GGA-PBEsol run on lanthanum dicarbide (LaC2) [Fmmm, no. 69] finished: density of electronic states g(E) within roughly 0.4 eV on either side of the Fermi level = 0.338 states/eV per atom, ω_max(Γ) of the simulation cell = 1653 cm⁻¹
OFR2 run on YSn3As4 [Pm-3m, no. 221] (remark: doubtful) finished: density of electronic states g(E) within roughly 0.4 eV on either side of the Fermi level = 0.322 states/eV per atom
MS2 run on fcc gold finished: density of electronic states g(E) within roughly 0.4 eV on either side of the Fermi level = 0.318 states/eV per atom
HISS run on SnPb3 [R3m, no. 160] finished: density of electronic states g(E) within roughly 0.4 eV on either side of the Fermi level = 0.158 states/eV per atom
r²SCAN run on AgSbSe3 [Cmcm, no. 63] finished: density of electronic states g(E) within roughly 0.4 eV on either side of the Fermi level = 0.206 states/eV per atom
HSE run on Yb3LuCo8 [P-4m2, no. 115] finished: density of electronic states g(E) within roughly 0.4 eV on either side of the Fermi level = 0.329 states/eV per atom, spin polarization near the Fermi level = -41.31 %, maximum atom-resolved spin moment = 1.850 μ_B
SOGGA run on copper germanium sulfide (Cu2GeS3) [P31m, no. 157] finished: density of electronic states g(E) within roughly 0.4 eV on either side of the Fermi level = 0.384 states/eV per atom
GGA-PBEsol run on Mn2Ni3Cu [P4/mmm] finished: density of electronic states g(E) within roughly 0.4 eV on either side of the Fermi level = 0.983 states/eV per atom, G_VRH = 96.38 GPa, E_Hill = 246.8 GPa, ω_max(Γ) of the simulation cell = 291.6 cm⁻¹, maximum atom-resolved spin moment = 2.679 μ_B, Voigt-Reuss-Hill Poisson ratio ν_VRH = 0.280
vdW-DF3-opt2 run on TiNi6Si4 [P-6m2] finished: density of electronic states g(E) within roughly 0.4 eV on either side of the Fermi level = 0.540 states/eV per atom
HISS run on Ti3C2Si [P63/mmc] finished: density of electronic states g(E) within roughly 0.4 eV on either side of the Fermi level = 0.243 states/eV per atom
r²SCAN+D3(BJ)-ATM run on Ba2Mg2Al5Ga [C222] finished: density of electronic states g(E) within roughly 0.4 eV on either side of the Fermi level = 0.345 states/eV per atom, ΔE_mix vs. I-4m2 BaMgGa3 and I-4m2 BaMgAl3 = 17.37 meV per atom
r²SCAN+rVV10+SOC run on Sc6PtAuIn4 [I4/mmm, no. 139] finished: density of electronic states g(E) within roughly 0.4 eV on either side of the Fermi level = 0.681 states/eV per atom
GGA-PBEsol run on Pd3CuAg2 [P-3m1] finished: density of electronic states g(E) within roughly 0.4 eV on either side of the Fermi level = 1.020 states/eV per atom, G_VRH = 32.30 GPa, E_Hill = 90.85 GPa, ω_max(Γ) of the simulation cell = 211.7 cm⁻¹, ΔE_mix vs. Pm-3m PdCu and Pm-3m PdAg = 38.60 meV per atom, Voigt-Reuss-Hill Poisson ratio ν_VRH = 0.406
GGA-PBEsol run on Hf3Fe2CoPt6 [C2/m, no. 12] (remark: doubtful: it relaxed to a cell whose proportions differ from the given one's by over 8%) finished: density of electronic states g(E) within roughly 0.4 eV on either side of the Fermi level = 0.605 states/eV per atom, spin polarization near the Fermi level = -76.97 %, G_VRH = 120.0 GPa, E_Hill = 307.3 GPa, ω_max(Γ) of the simulation cell = 214.7 cm⁻¹, maximum atom-resolved spin moment = 2.115 μ_B
HSE run on FeIr4 [I4/m, no. 87] (remark: not the ground state) finished: density of electronic states g(E) within roughly 0.4 eV on either side of the Fermi level = 0.503 states/eV per atom, spin polarization near the Fermi level = -1.36 %, maximum atom-resolved spin moment = 3.633 μ_B
HSE12s run on MgZn3Zr4Rh4 [I4mm, no. 107], -2.4% uniaxial deformation along [001] finished: density of electronic states g(E) within roughly 0.4 eV on either side of the Fermi level = 0.481 states/eV per atom, ΔE vs. the undeformed cell = 3.766 meV per atom, uniaxial stress σ (positive in tension) = -3.245 GPa